DFT results

* In3GaSe3S in P3m1, No. 156, substitutional lead on the gallium site, substituted fraction x = 1/4: DFT (LDA) (remark: doubtful: it includes the strain energy of another functional's geometry) substitution energy E_sub 1.28 eV